Calculated properties

When NaTlAl2Te4 [I422] is calculated with r2SCAN+rVV10, the volume is 29.9 Å³/atom.
When Ca₂BiN [Cmcm] is calculated with r2SCAN+rVV10, the volume is 22.9 Å³/atom.
We ran r2SCAN+rVV10 on wurtz-stannite AgCd₂GaSe₄ [Pmn2₁] and found that its mh* along the heaviest direction is 1.66 mₑ, its splitting between the top two valence bands at the VBM is 0.10 eV, its minimum energy separation to the next conduction band for states near the CBM is 1.35 eV, its smallest energy separation to the next band among states near the valence band maximum is 0.02 eV, its energy separation between the CBM and the opposite-spin conduction band edge is 0.00 eV and its splitting between the spin-up and spin-down valence band maxima is 0.00 eV.
We ran DFT-HSE06 on Tl₄WO₅ [I4] and found that its total magnetic moment per atom is 0.00 Bohr magnetons per atom.
When LuP3O9 [C2221] is calculated with DFT-r2SCAN, the total magnetic moment per atom is 0.00 Bohr magnetons per atom.
When TaWN [P4/nmm] is calculated with optB86b-vdW, the enthalpy of formation is -0.85 eV per atom.
We ran DFT-r2SCAN on BaTeS₃ [R3m] and found that its volume is 30.7 Å³/atom.
When a (210)-oriented surface of rock-salt caesium chloride is calculated with r2SCAN+rVV10, the surface energy γ is 0.23 J m⁻².
We ran DFT-r2SCAN on bismuth diselenide [C2/m] and found that its volume is 30.8 Å³/atom.
We ran DFT-r2SCAN on TaW₂C [I4/mmm] and found that its lowest plasma frequency ωp along any direction is 6.89 eV, its intraband plasma frequency maximised over crystal directions is 7.37 eV, its rms electron velocity at the Fermi level is 9.02 10⁵ m/s, its ρλ figure of merit is 9.1 10⁻¹⁶ Ω m², its product of bulk resistivity and mean free path along the most favourable axis is 8.1 10⁻¹⁶ Ω m² and its ρλ along the worst axis is 9.7 10⁻¹⁶ Ω m².
When ScTeCl [Pmmn] is calculated with r2SCAN, averaged at 300 K, the avg. mh* is 0.36 mₑ.
When anatase-type zirconium oxide (temperature: 600) is calculated with DFT-r2SCAN, the largest principal value of the r2SCAN BTE lattice thermal conductivity tensor at 600 K is 7.39 W m-1 K-1, the κL (avg., isotopically pure, 600 K, r2SCAN-BTE) is 6.22 W m-1 K-1, the four-phonon contribution to the total scattering rate of heat-carrying phonons at 600 K (BTE, r2SCAN) is 21 % and the phonon MFP at 50% of cumulative κL at 600 K from the Boltzmann transport equation with r2SCAN is 8.8 nm.